Computed values

Sb2Se2Te (R3m) (uniaxially strained by +2.4% along [1-100], zero transverse strain) was studied in HSE06+D3(BJ), where its theoretical band gap equals 0.41 eV.